| formula | space group | functional | result |
|---|---|---|---|
| ordered LaAuSn0.5Ge0.5 | No. 156 | r2SCAN meta-GGA | L* (CIELAB colour) 76; a* coordinate in CIELAB color space 5; CIE 1976 b* coordinate 2; metric chroma C*_ab 6 |
| Hf3Pd5 | No. 123 | r2SCAN meta-GGA | mean Hf Bader volume 13.2 Å³; mean Pd Bader volume 19.5 Å³ |
| CaPtO3 | No. 182 | r2SCAN meta-GGA | electron eff. mass (ab plane) 6.5 mₑ; m_e*[001] 1.1 mₑ |
| Sc2(CN2)3 | C2/m | r2SCAN meta-GGA | average electron effective mass 0.89 mₑ |
| Bi3InTe6 | No. 36 | r2SCAN+rVV10 | electron density-of-states effective mass 0.47 mₑ; conduction-band effective DOS at 300 K 8e+18 cm^-3; energy separation to the next conduction band 0.08 eV; hole effective mass 0.53 mₑ; valence-band density-of-states effective mass 1.4 mₑ; effective density of states in the valence band at 300 K 4.2e+19 cm^-3 |
| Na3Mn2ZrSe6 | No. 12 | r2SCAN meta-GGA | magnetic moment per atom 0.8 μB per atom |
| CuGaP2Cl4 | No. 68 | r2SCAN+rVV10 | elastic tensor component C44 6.8 GPa; elastic tensor component C55 11.5 GPa; elastic tensor component C66 4.1 GPa |
| V2Mo8Al | C2/m | r2SCAN meta-GGA | unscreened plasma energy of the conduction electrons 3.27 eV; minimum unscreened ħω_p over polarizations 3.05 eV; lowest plasmon energy 23.74 eV; localised surface plasmon Q factor (−ε_1/ε_2) for 633 nm light 0.10; fraction of incident sunlight absorbed by an opaque specimen 34 %; visible light transmittance of a 10 nm film 14 % |
| MgSb4Se7 | No. 12 | r2SCAN+rVV10 shifted to the HSE06 gap | calculated onset–gap separation (E_onset − E_gap) 0.24 eV; E_onset (direct absorption, α = 10/μm) 1.31 eV; α_direct at λ = 589 nm 39 per μm; limiting efficiency of a 0.5-micrometre-thick solar cell based on the direct absorption spectrum 21.1 % |
| C7H7Cl2NO2S | No. 2 | r2SCAN+rVV10 | elastic tensor component C44 9.4 GPa; elastic tensor component C55 7.3 GPa; elastic tensor component C66 5.6 GPa; elastic tensor component C14 -1.2 GPa; elastic tensor component C15 -1.5 GPa; elastic tensor component C16 2.6 GPa |
| Sc4HfPt5 | P4/mmm | r2SCAN meta-GGA | imaginary dielectric function ε_2 (interband only) at 3 eV 2.7; imaginary dielectric function ε_2 (interband only) at 5 eV 20 |
| La2NpO6 | No. 12 | r2SCAN+U | occupation n_5d per La atom 1.1; occupied La 5d band center relative to the valence band maximum -2.60 eV; occupation n_4f per La atom 0.2; occupied La 4f band center relative to the valence band maximum -1.63 eV; occupation n_6d per Np atom 1.5; occupied Np 6d band center relative to the valence band maximum -4.19 eV |